DFT results

formula; space group; theory; remark; result
BaSm₂Se₄; Pnma, #62; HSE; 4f levels left out; "calculated least direct gap 2.07 eV; calculated band gap with spin-orbit coupling 1.98 eV"
Pb₂V₃O₉; Cc, #9; r²SCAN+U; -; calculated least direct gap 1.52 eV